GaAs (gallium(III) arsenide) (F$\bar{4}$3m), ordered alloy with selenium at a site fraction x = 1/8 on the arsenic sublattice, neutral Ga$_8$As$_7$Se supercell, space group F$\bar{4}$3m, uniaxial tension along [111], all other stress components relaxed by r²SCAN -> strain perpendicular to both the pulling direction and [1$\bar{1}$0] at 1% axial extension -0.3 %, strain perpendicular to both the pulling direction and [1$\bar{1}$0] at 2.5% axial extension -0.6 %, strain perpendicular to both the pulling direction and [1$\bar{1}$0] at 5% axial extension -1.1 %, strain perpendicular to both the pulling direction and [1$\bar{1}$0] at 7.5% axial extension -1.5 %, strain perpendicular to both the pulling direction and [1$\bar{1}$0] at 10% axial extension -1.8 %, strain perpendicular to both the pulling direction and [1$\bar{1}$0] at 12.5% axial extension -2.0 %
AlAs (aluminum arsenide) (F$\bar{4}$3m), uniaxial tension along [111] superimposed on a constant hydrostatic pressure of 8 GPa, other stress components relaxed, stress and strain relative to the hydrostatic state by r²SCAN -> strain perpendicular to both the pulling direction and [1$\bar{1}$0] at 1% axial extension -0.3 %, strain perpendicular to both the pulling direction and [1$\bar{1}$0] at 2.5% axial extension -0.6 %, strain perpendicular to both the pulling direction and [1$\bar{1}$0] at 5% axial extension -1.2 %, strain perpendicular to both the pulling direction and [1$\bar{1}$0] at 7.5% axial extension -1.7 %, strain perpendicular to both the pulling direction and [1$\bar{1}$0] at 10% axial extension -2.2 %, strain perpendicular to both the pulling direction and [1$\bar{1}$0] at 12.5% axial extension -2.5 %
W (tungsten) (Im$\bar{3}$m), ordered alloy with germanium at a site fraction x = 1/16 on the tungsten sublattice, W$_{15}$Ge (Pm-3m), neutral cell, [100] uniaxial tension with lateral and shear stresses relaxed by r²SCAN -> strain perpendicular to both the pulling direction and [010] at 15% axial extension -4.8 %, strain perpendicular to both the pulling direction and [010] at 16.2% axial extension -5.3 %, strain perpendicular to both the pulling direction and [010] at 17.5% axial extension -5.8 %
RuSi (ruthenium monosilicide) (Pm$\bar{3}$m), uniaxial tension along [111] superimposed on a constant hydrostatic pressure of 4 GPa, other stress components relaxed, stress and strain relative to the hydrostatic state by r²SCAN -> lateral strain in the [1$\bar{1}$0] direction at 1% elongation -0.4 %, lateral strain in the [1$\bar{1}$0] direction at 2.5% elongation -0.8 %, lateral strain in the [1$\bar{1}$0] direction at 5% elongation -1.6 %, lateral strain in the [1$\bar{1}$0] direction at 7.5% elongation -2.2 %
ZrC (zirconium monocarbide) (Fm$\bar{3}$m), under [111] uniaxial tensile stress by r²SCAN -> strain perpendicular to both the pulling direction and [1$\bar{1}$0] at 15% axial extension -2.1 %
VAl$_3$ (vanadium trialuminide) (I4/mmm), D0₂₂-type, tensile strain along [100] with all other stress components relaxed by r²SCAN (remark: run without spin, though a magnetic state lies lower at the highest stress; past the first instability in r2SCAN) -> strain perpendicular to both the pulling direction and [010] at 13.8% axial extension 0.6 %, strain perpendicular to both the pulling direction and [010] at 15% axial extension 1.0 %, strain perpendicular to both the pulling direction and [010] at 15.6% axial extension 1.3 %, strain perpendicular to both the pulling direction and [010] at 16.2% axial extension 2.2 %, strain perpendicular to both the pulling direction and [010] at 17.5% axial extension 7.2 %
V$_2$AlC (vanadium aluminum carbide) (P6$_3$/mmc), MAX phase, uniaxial tension along [0001], all other stress components relaxed by r²SCAN -> strain perpendicular to both the pulling direction and [2$\bar{1}$$\bar{1}$0] at 15% axial extension -1.9 %, strain perpendicular to both the pulling direction and [2$\bar{1}$$\bar{1}$0] at 17.5% axial extension -2.0 %, strain perpendicular to both the pulling direction and [2$\bar{1}$$\bar{1}$0] at 20% axial extension -2.1 %, strain perpendicular to both the pulling direction and [2$\bar{1}$$\bar{1}$0] at 22.5% axial extension -2.1 %, strain perpendicular to both the pulling direction and [2$\bar{1}$$\bar{1}$0] at 25% axial extension -2.1 %
Cu (copper) (Fm$\bar{3}$m), ordered alloy with bismuth at a site fraction x = 1/16 on the copper sublattice, neutral Cu$_{15}$Bi cell with Im-3m symmetry, [110] tension, lateral contraction and shears free to relax by r²SCAN -> lateral strain in the [001] direction at 1% elongation -0.9 %, lateral strain in the [001] direction at 2.5% elongation -2.2 %, lateral strain in the [001] direction at 5% elongation -4.7 %, lateral strain in the [001] direction at 6.2% elongation -5.9 %, lateral strain in the [001] direction at 6.9% elongation -6.6 %, lateral strain in the [001] direction at 7.5% elongation -7.3 %
HfN (hafnium mononitride) (Fm$\bar{3}$m), under [111] uniaxial tensile stress by r²SCAN (remark: past the first instability in r2SCAN) -> strain perpendicular to both the pulling direction and [1$\bar{1}$0] at 35% axial extension -4.1 %, strain perpendicular to both the pulling direction and [1$\bar{1}$0] at 37.5% axial extension -4.0 %, strain perpendicular to both the pulling direction and [1$\bar{1}$0] at 40% axial extension -3.9 %, strain perpendicular to both the pulling direction and [1$\bar{1}$0] at 42.5% axial extension -4.0 %, strain perpendicular to both the pulling direction and [1$\bar{1}$0] at 45% axial extension -4.0 %, strain perpendicular to both the pulling direction and [1$\bar{1}$0] at 47.5% axial extension -4.1 %
V (vanadium) (Im$\bar{3}$m), under [100] uniaxial tensile stress by r²SCAN -> lateral strain in the [010] direction at 1% elongation -0.4 %, lateral strain in the [010] direction at 2.5% elongation -0.9 %, lateral strain in the [010] direction at 5% elongation -1.6 %
CoAl (cobalt aluminide) (Pm$\bar{3}$m), uniaxial tension along [111] superimposed on a constant hydrostatic pressure of 4 GPa, other stress components relaxed, stress and strain relative to the hydrostatic state by r²SCAN (remark: run without spin, though a magnetic state lies lower at the highest stress) -> strain perpendicular to both the pulling direction and [1$\bar{1}$0] at 30% axial extension -5.5 %, strain perpendicular to both the pulling direction and [1$\bar{1}$0] at 32.5% axial extension -6.0 %
Ru (ruthenium metal) (P6$_3$/mmc), ordered alloy with scandium at a site fraction x = 1/16 on the ruthenium sublattice, neutral Ru$_{15}$Sc supercell, space group P$\bar{6}$m2, uniaxial tension along [0001], all other stress components relaxed by r²SCAN (remark: run without spin, though a magnetic state lies lower at the highest stress) -> lateral strain in the [2$\bar{1}$$\bar{1}$0] direction at 1% elongation -0.2 %, lateral strain in the [2$\bar{1}$$\bar{1}$0] direction at 2.5% elongation -0.6 %, lateral strain in the [2$\bar{1}$$\bar{1}$0] direction at 5% elongation -1.1 %, lateral strain in the [2$\bar{1}$$\bar{1}$0] direction at 7.5% elongation -1.5 %, lateral strain in the [2$\bar{1}$$\bar{1}$0] direction at 10% elongation -1.9 %, lateral strain in the [2$\bar{1}$$\bar{1}$0] direction at 12.5% elongation -2.4 %
HfC (hafnium monocarbide) (Fm$\bar{3}$m), under [110] uniaxial tensile stress by r²SCAN (remark: past the first instability in r2SCAN) -> lateral strain in the [001] direction at 32.5% elongation -5.1 %, lateral strain in the [001] direction at 35% elongation -5.1 %
Re (rhenium) (P6$_3$/mmc), under [10$\bar{1}$0] uniaxial tensile stress by r²SCAN (remark: in r2SCAN the structure is unstable, or nearly so, even before it's strained) -> lateral strain in the [$\bar{1}$2$\bar{1}$0] direction at 15% elongation -3.1 %, lateral strain in the [$\bar{1}$2$\bar{1}$0] direction at 17.5% elongation -3.3 %, lateral strain in the [$\bar{1}$2$\bar{1}$0] direction at 20% elongation -3.4 %, lateral strain in the [$\bar{1}$2$\bar{1}$0] direction at 22.5% elongation -3.4 %, lateral strain in the [$\bar{1}$2$\bar{1}$0] direction at 25% elongation -3.3 %, lateral strain in the [$\bar{1}$2$\bar{1}$0] direction at 27.5% elongation -3.1 %
RuO$_2$ (ruthenium oxide) (P4$_2$/mnm), rutile type, tensile loading in the [001] direction, transverse and shear stresses relaxed by r²SCAN -> strain perpendicular to both the pulling direction and [100] at 1% axial extension -0.3 %, strain perpendicular to both the pulling direction and [100] at 2.5% axial extension -0.8 %, strain perpendicular to both the pulling direction and [100] at 5% axial extension -1.5 %, strain perpendicular to both the pulling direction and [100] at 7.5% axial extension -2.1 %, strain perpendicular to both the pulling direction and [100] at 10% axial extension -2.6 %, strain perpendicular to both the pulling direction and [100] at 12.5% axial extension -3.1 %
TiN (Fm-3m), ordered alloy with Ir on 1 of 8 Ti sites, neutral Ti7IrN8 cell of symmetry Fm-3m, in tension along [100], other stresses relaxed by r²SCAN -> strain perpendicular to both the pulling direction and [010] at 12.5% axial extension -2.8 %, strain perpendicular to both the pulling direction and [010] at 15% axial extension -3.1 %, strain perpendicular to both the pulling direction and [010] at 17.5% axial extension -3.3 %, strain perpendicular to both the pulling direction and [010] at 20% axial extension -3.5 %, strain perpendicular to both the pulling direction and [010] at 22.5% axial extension -3.8 %, strain perpendicular to both the pulling direction and [010] at 25% axial extension -4.0 %
TiAl (P4/mmm), L10 structure, in tension along [110], other stresses relaxed by r²SCAN (remark: past the first instability in r2SCAN) -> lateral strain in the [001] direction at 16.2% elongation -9.6 %, lateral strain in the [001] direction at 17.5% elongation -11.0 %
SiC (F-43m), in compression along [100], other stresses relaxed by r²SCAN -> [010] lateral strain at a longitudinal compressive strain of 12% 3.8 %, [010] lateral strain at a longitudinal compressive strain of 14% 4.5 %, [010] lateral strain at a longitudinal compressive strain of 16% 5.3 %, [010] lateral strain at a longitudinal compressive strain of 18% 6.0 %, [010] lateral strain at a longitudinal compressive strain of 20% 6.8 %, [010] lateral strain at a longitudinal compressive strain of 22% 7.6 %
Rh$_2$Si (Pnma), Co$_2$Si prototype, b < a < c setting, [010] tensile loading, other stresses relaxed to zero by r²SCAN (remark: past the first instability in r2SCAN) -> strain perpendicular to both the pulling direction and [100] at 20% axial extension -7.1 %
NiSi$_2$ (nickel disilicide) (Fm$\bar{3}$m), fluorite lattice, pulled along [100], free to deform laterally and in shear by r²SCAN -> lateral strain in the [010] direction at 30% elongation -7.8 %, lateral strain in the [010] direction at 32.5% elongation -8.3 %, lateral strain in the [010] direction at 35% elongation -8.7 %, lateral strain in the [010] direction at 37.5% elongation -9.0 %
Pd (palladium) (Fm$\bar{3}$m), under [111] uniaxial tensile stress by r²SCAN (remark: a lower, probably false magnetic state was set aside; past the first instability in r2SCAN) -> lateral strain in the [1$\bar{1}$0] direction at 10% elongation -2.5 %, lateral strain in the [1$\bar{1}$0] direction at 12.5% elongation -2.8 %, lateral strain in the [1$\bar{1}$0] direction at 15% elongation -3.1 %, lateral strain in the [1$\bar{1}$0] direction at 17.5% elongation -3.4 %, lateral strain in the [1$\bar{1}$0] direction at 18.8% elongation -3.5 %, lateral strain in the [1$\bar{1}$0] direction at 20% elongation -3.6 %
TaSi$_2$ (tantalum disilicide) (P6$_2$22), C40 structure, uniaxial tension along [2$\bar{1}$$\bar{1}$0], all other stress components relaxed by r²SCAN -> strain perpendicular to both the pulling direction and [0001] at 15% axial extension -1.5 %, strain perpendicular to both the pulling direction and [0001] at 17.5% axial extension -1.5 %, strain perpendicular to both the pulling direction and [0001] at 20% axial extension -1.6 %, strain perpendicular to both the pulling direction and [0001] at 22.5% axial extension -1.5 %
AlN (P63mc), ordered alloy with C on 1 of 8 Al sites, wurtzite structure, neutral Al7CN8 cell of symmetry Cm, in tension along [0001], other stresses relaxed by r²SCAN (remark: the cell distorts with no load, and only one orientation of that was followed) -> lateral strain in the [$\bar{1}$2$\bar{1}$0] direction at 1% elongation -0.2 %, lateral strain in the [$\bar{1}$2$\bar{1}$0] direction at 2.5% elongation -0.5 %, lateral strain in the [$\bar{1}$2$\bar{1}$0] direction at 5% elongation -0.9 %, lateral strain in the [$\bar{1}$2$\bar{1}$0] direction at 7.5% elongation -1.3 %, lateral strain in the [$\bar{1}$2$\bar{1}$0] direction at 10% elongation -1.7 %, lateral strain in the [$\bar{1}$2$\bar{1}$0] direction at 12.5% elongation -1.9 %
Be (beryllium) (P6$_3$/mmc), under [2$\bar{1}$$\bar{1}$0] uniaxial tensile stress by r²SCAN -> lateral strain in the [0001] direction at 1% elongation 0.0 %, lateral strain in the [0001] direction at 2.5% elongation -0.1 %, lateral strain in the [0001] direction at 5% elongation -0.2 %, lateral strain in the [0001] direction at 7.5% elongation -0.4 %, lateral strain in the [0001] direction at 10% elongation -0.7 %, lateral strain in the [0001] direction at 12.5% elongation -1.1 %